Compound; Space group; measured; Functional; Result
orthorhombic dilithium metasilicate (Li2SiO3); C2221; Li2SiO3 (Cmc21): density 2.52 g/cm³; DFT-r2SCAN; "density 2.57 g/cm³; energy above competing phases 34 meV/atom; cohesive energy 5.42 eV/atom"
Ta2Ni3Si; P63/mmc; -; DFT-PBE; "density 11.99 g/cm³; cohesive energy 6.32 eV/atom; states at Fermi level 1.35 per eV per atom"
cubic Ba2BiAcO6; F-43m; -; DFT-r2SCAN; "density 7.37 g/cm³; cohesive energy 4.92 eV/atom"
PdCl3; P3112; -; r2SCAN+rVV10; "density 4.00 g/cm³; energy above competing phases -39 meV/atom; cohesive energy 2.76 eV/atom"
Rb2MnGeCl6; Fm-3m; -; DFT-r2SCAN; "density 3.12 g/cm³; energy above competing phases 37 meV/atom; cohesive energy 3.32 eV/atom"
hexagonal Au2InGa2; P63/mmc; -; DFT-r2SCAN; "density 10.69 g/cm³; energy above competing phases -18 meV/atom; cohesive energy 3.25 eV/atom; states at Fermi level 0.32 per eV per atom"
tetragonal Li9Zn9Pb2; I-4; -; DFT-r2SCAN; "density 5.71 g/cm³; energy above competing phases 27 meV/atom; cohesive energy 1.88 eV/atom; states at Fermi level 0.20 per eV per atom"
tetragonal CsCuI2; I-4m2; -; DFT-r2SCAN; "density 5.04 g/cm³; energy above competing phases 48 meV/atom; cohesive energy 2.74 eV/atom"
Mn2CoPdN; P4/mmm; -; DFT-r2SCAN; "density 7.97 g/cm³; energy above competing phases 66 meV/atom; cohesive energy 4.40 eV/atom; states at Fermi level 0.26 per eV per atom"
monoclinic nickel(II) chromite (NiCr2O4); P2/m; NiCr2O4 (spinel, Fd-3m): density 5.27 g/cm³; r2SCAN+U; "density 5.34 g/cm³; energy above competing phases 108 meV/atom"
pyrite-type MnTe2; Pa-3; density 6.15 g/cm³ (from lattice constant); DFT-r2SCAN; "density 6.13 g/cm³; energy above competing phases -14 meV/atom; cohesive energy 2.99 eV/atom"
monoclinic KLa2CuTe6; C2/c; -; r2SCAN+rVV10; "density 5.65 g/cm³; energy above competing phases 43 meV/atom; cohesive energy 4.04 eV/atom"
Ag7Fe2O2Cl9; I4/mmm; -; DFT-r2SCAN; "density 4.87 g/cm³; cohesive energy 3.20 eV/atom; states at Fermi level 0.245 per eV per atom"
orthorhombic Cs2AuP; Cmcm; -; DFT-r2SCAN; "density 5.83 g/cm³; energy above competing phases -116 meV/atom; cohesive energy 2.62 eV/atom"
orthorhombic SrLaZnInSe5; Cmc21; -; r2SCAN+rVV10; "density 5.90 g/cm³; energy above competing phases 43 meV/atom; cohesive energy 4.20 eV/atom"
rhombohedral GaTaCl6; R3; -; r2SCAN+rVV10; "density 3.53 g/cm³; cohesive energy 3.85 eV/atom"
tetragonal MoSiO5; P4/nmm; -; DFT-r2SCAN; "density 3.94 g/cm³; energy above competing phases 107 meV/atom; cohesive energy 5.87 eV/atom"
trigonal PbBiTh4N4; P-3m1; -; r2SCAN+rVV10; "density 10.22 g/cm³; energy above competing phases 78 meV/atom; cohesive energy 6.61 eV/atom; states at Fermi level 0.25 per eV per atom"
triclinic NbI3Br2; P-1; -; r2SCAN+rVV10; "density 4.94 g/cm³; cohesive energy 3.06 eV/atom"
rhombohedral CsLaCd2S4; R-3m; -; r2SCAN+rVV10; "density 4.53 g/cm³; energy above competing phases 45 meV/atom; cohesive energy 3.95 eV/atom"
hexagonal SrLaNi10; P6/mmm; -; DFT-r2SCAN; "density 8.02 g/cm³; energy above competing phases 19 meV/atom; cohesive energy 4.46 eV/atom; states at Fermi level 0.74 per eV per atom"
triclinic CuVF8; P-1; -; r2SCAN+U; density 3.40 g/cm³
cubic ScRu3C; Pm-3m; -; DFT-r2SCAN; "density 8.96 g/cm³; energy above competing phases -9 meV/atom; cohesive energy 6.41 eV/atom; states at Fermi level 0.46 per eV per atom"
orthorhombic Na5Tl2Cl7; Cmmm; -; r2SCAN+rVV10; "density 3.75 g/cm³; cohesive energy 3.24 eV/atom"
NdScSe3; Pnma; -; DFT-PBE; "density 5.55 g/cm³; energy above competing phases 0 meV/atom"
hexagonal ScZnGa; P63mc; -; DFT-r2SCAN; "density 5.74 g/cm³; energy above competing phases -53 meV/atom; cohesive energy 3.40 eV/atom; states at Fermi level 0.15 per eV per atom"
hexagonal ScTa4N5; P63/mmc; -; DFT-r2SCAN; "density 12.97 g/cm³; energy above competing phases 23 meV/atom; cohesive energy 7.52 eV/atom; states at Fermi level 0.02 per eV per atom"
LiSrGaN2; P2/m; LiSrGaN2 (monoclinic): density 4.914 g/cm³ (173 K, calculated from X-ray cell); DFT-r2SCAN; "density 4.93 g/cm³; cohesive energy 3.86 eV/atom"
orthorhombic RaYCuSe3; Cmcm; -; DFT-r2SCAN; "density 6.35 g/cm³; energy above competing phases -58 meV/atom; cohesive energy 4.66 eV/atom"
tetragonal CsNaMn2As2; P4/nmm; -; r2SCAN+rVV10; "density 4.66 g/cm³; energy above competing phases 47 meV/atom; cohesive energy 3.12 eV/atom"
orthorhombic Ag2HgP2; Cmcm; -; r2SCAN+rVV10; "density 7.45 g/cm³; cohesive energy 2.83 eV/atom"
CsMgP; P4/nmm; -; r2SCAN+rVV10; "density 3.67 g/cm³; energy above competing phases -156 meV/atom; cohesive energy 2.86 eV/atom"